formula  space group  system  theory  remark  result
beta-trisilicon tetranitride  -  -2.4% (10-10) biaxial strain  MACE-MPA-0 (machine-learned potential)  -  strain energy per atom 19.02 meV atom⁻¹; half-trace of the in-plane stress tensor (compression negative) -12.39 GPa
cinnabar-type cadmium(II) telluride  -  (10-10) biaxial strain, ε_∥ = +3%, ε_⊥ = 0  DFT-PBE  doubtful  strain energy per atom 14.55 meV atom⁻¹
Cu₄In₃Sn  Pmm2  uniaxially strained by -2% along [100]  PET-OMat-S (machine-learned potential)  -  strain energy per atom 1.074 meV atom⁻¹; uniaxial normal stress (compression negative) -0.815 GPa
Ba₂ZrTiO₆  Fm-3m  uniaxial strain ∥ [110]: -1.5%, transverse dimensions constant  PET-OMAD-S (machine-learned potential)  -  strain energy per atom 2.824 meV atom⁻¹; uniaxial normal stress (compression negative) -4.549 GPa
CsSrCl₃ (cesium strontium chloride)  Cm  uniaxially strained by +0.75% along [100]  DFT-PBEsol  -  strain energy per atom 0.081 meV atom⁻¹; uniaxial normal stress (compression negative) 0.133 GPa
LiPt₂Sn  P6₃/mmc  -0.75% (0001) biaxial strain  DFT-PBE  -  strain energy per atom 1.404 meV atom⁻¹; half-trace of the in-plane stress tensor (compression negative) -1.512 GPa
WMoSe₂Te₂  P3m1  (0001) biaxial strain, ε_∥ = +3%, ε_⊥ = 0  rev-vdW-DF2  doubtful  strain energy per atom 21.88 meV atom⁻¹
Co₅Ag₆Cu  P3m1  -1.2% (10-10) biaxial strain  EAM (force field)  -  strain energy per atom 2.619 meV atom⁻¹; half-trace of the in-plane stress tensor (compression negative) -2.464 GPa
In₂AlAsSb₂  P3m1  +3% (0001) biaxial strain  DFT-r2SCAN  -  strain energy per atom 17.62 meV atom⁻¹; half-trace of the in-plane stress tensor (compression negative) 2.913 GPa
cubic BZO  Pm-3m  (001) biaxial strain, ε_∥ = -2.25%, ε_⊥ = 0  rigid-ion Morse (force field)  -  strain energy per atom 23.55 meV atom⁻¹; half-trace of the in-plane stress tensor (compression negative) -12.18 GPa
Li₂TaNbO₆  C2  -1.5% (001) biaxial strain  DFT (LDA)  -  strain energy per atom 4.805 meV atom⁻¹; half-trace of the in-plane stress tensor (compression negative) -4.656 GPa
Y₂InN₃  P-3m1  uniaxially strained by -2% along [0001]  DFT-PBE  -  strain energy per atom 5.003 meV atom⁻¹; uniaxial normal stress (compression negative) -5.420 GPa